- Mo substituting for Rh at the coincidence interface of RhAl(110) with O-terminated α-quartz SiO2(0001), one solute atom per 1.25 nm², matched at 10:6 surface cells, rotated by 0°, SiO2 strained by 0.9% and -1.1%: PBEsol (remark: not checked against measurements; an idealized interface, with no sites tried inside the SiO2; the partner has distorted) segregation energy from a substitutional site in bulk RhAl (negative if bound) (most stable site) -1.95 eV
- gaseous SiEtCl2, name: dichloro(ethyl)silicon: G0W0@ωB97X-D3(BJ)//ωB97X-D3(BJ) (remark: not checked against measurements) binding energy of occupied level 13 (counted from the highest, with levels of like energy grouped) 17.2 eV, binding energy of occupied level 14 (counted from the highest, with levels of like energy grouped) 21.0 eV, binding energy of occupied level 15 (counted from the highest, with levels of like energy grouped) 24.6 eV, binding energy of occupied level 16 (counted from the highest, with levels of like energy grouped) 25.1 eV, binding energy of occupied level 17 (counted from the highest, with levels of like energy grouped) 25.8 eV
- H abstraction step Ir(N,N′-dimethylacetamidinate)(CO)2* → Ir(CH3NC(CH3)NCH2)(CO)2* + H* on iridium(111) at a C2H5 precoverage of 5.0 nm⁻², 1.61 nm² cell, Me-amd: N,N'-dimethylacetamidinate: harmonic transition-state theory on r²SCAN+rVV10//rev-vdW-DF2 (remark: the same calculation in rev-vdW-DF2 missed its lab check on clean surfaces' barriers; may be too fast, as any rise to the separated fragments isn't counted) log10 of the forward rate constant in s⁻¹ (200 °C) 3.9, log10 of the forward rate constant in s⁻¹ (300 °C) 5.6, log10 of the forward rate constant in s⁻¹ (400 °C) 6.9, log10 of the reaction probability per collision from the gas (300 °C, if the layer doesn't block it) 0.0
- hydrolysis of the Ge–O bond in the GeO2 cluster model Ge(OGeH3)2(OH)-OGeH3 by H2O in aqueous solution, 3 further explicit waters, in pure water, associative path: ωB97M-V/C-PCM//B3LYP-D4 (remark: this method missed its lab check) Gibbs energy of the reactant complex relative to the separated reactants (25 °C) 17.1 kJ/mol, Gibbs energy of the first transition state relative to the separated reactants (Ge-O forms and 2 H transfers, 25 °C) 60.4 kJ/mol, Gibbs energy of the first intermediate relative to the separated reactants (adduct, 25 °C) 31.1 kJ/mol, Gibbs energy of the second intermediate relative to the separated reactants (adduct, 25 °C) 30.7 kJ/mol, Gibbs energy of the second transition state relative to the separated reactants (Ge-O breaks, 25 °C) 29.4 kJ/mol, Gibbs energy of the product complex relative to the separated reactants (25 °C) 31.5 kJ/mol